crystal & symmetry & case & theory & result \\
\hline
ZnPbF6 & R-3 & +3% uniaxial strain along [1-100], other dimensions held & r2SCAN meta-GGA & wavenumber of the lowest-lying optical phonon at the Brillouin zone centre (negative if imaginary) 113.4 cm⁻¹ \\
RbScGeCl6 & P312 & - & G0W0+BSE & EB of the lowest-lying direct exciton 1.302 eV; energy of the first bright exciton 4.524 eV; refractive index at 589 nm including excitonic effects 1.847 \\